First-principles data

formula & symmetry & system & method & result \\
\hline
ordered Hg$_{0.5}$Zn$_{0.5}$Po & P3$_2$21, no. 154 & spin-restricted & r2SCAN+rVV10 & incompressibility 34 GPa \\
GdRhC$_6$ & P$\bar{3}$m1, no. 164 & - & DFT-r2SCAN & formation enthalpy -0.05 eV atom⁻¹ \\
(NO$_2$)CoNF$_4$ & P2/m, no. 10 & - & r2SCAN+U+rVV10 & net magnetic moment μ 0.00 μ_B/atom \\
BaCaTc$_2$O$_6$ & Pmn2$_1$, no. 31 & - & DFT-r2SCAN & mass per unit volume 6.24 g/cm^3; energy relative to the most stable decomposition products 55 meV/atom; E$_{coh}$ 5.74 eV atom⁻¹ \\
Fe$_5$Cl$_{12}$ & P2/m, no. 10 & - & r2SCAN+U+rVV10 & maximum magnetic moment on an individual atom 4.05 Bohr magnetons; magnetization 0.00 T; energy advantage of parallel spin alignment over the best alternative arrangement -2 meV per magnetic atom \\
Li$_7$Rh$_2$Cd$_4$Ge$_3$ & P$\bar{4}$m2, no. 115 & - & DFT-r2SCAN & formation enthalpy -0.36 eV atom⁻¹ \\
Bi$_2$MnGaO$_6$ & P2$_1$/m, no. 11 & - & a learned potential, on a structure that the potential relaxed and DFT didn't & MLIP-relaxed volume (no DFT relaxation) 14.08 A^3/atom; MLFF formation energy E$_{form}$ of the MLFF-optimised structure without DFT re-optimisation -1.593 eV atom⁻¹; ΔE$_{MLIP}$ vs. competing phases (MLIP-relaxed, not DFT-relaxed) 84 meV/atom \\
NbICl & P-1 & - & r2SCAN+rVV10 & net magnetic moment μ 0.00 μ_B/atom \\
KCuGaF$_6$ & P4mm, no. 99 & - & DFT-r2SCAN & mass per unit volume 3.83 g/cm^3; energy relative to the most stable decomposition products 38 meV/atom; E$_{coh}$ 4.02 eV atom⁻¹ \\
Be2AlCN & R3m & - & DFT-HSE06 & calculated smallest direct gap 3.27 eV \\
KAg$_2$BS$_3$ & P2/c, no. 13 & - & r2SCAN+rVV10 & mass per unit volume 4.12 g/cm^3; energy relative to the most stable decomposition products 39 meV/atom; E$_{coh}$ 3.85 eV atom⁻¹ \\
MnNi$_3$Be$_4$ & I4/mmm, no. 139 & - & r2SCAN+rVV10 & formation enthalpy -0.36 eV atom⁻¹ \\
RaAgF$_6$ & P$\bar{1}$, no. 2 & - & r2SCAN+rVV10 & formation enthalpy -2.28 eV atom⁻¹ \\
La$_2$NiH$_6$ & P2$_1$/m, no. 11 & - & DFT-r2SCAN & net magnetic moment μ 0.00 μ_B/atom \\
Cs3AuO3 & C2/m & - & DD-r2SCANH with spin-orbit coupling & calculated energy gap 4.40 eV \\
NiPa2O6 & P42/mnm & - & r2SCAN+U & maximum magnetic moment on an individual atom 1.73 Bohr magnetons; magnetization 0.00 T; energy advantage of parallel spin alignment over the best alternative arrangement -1 meV per magnetic atom \\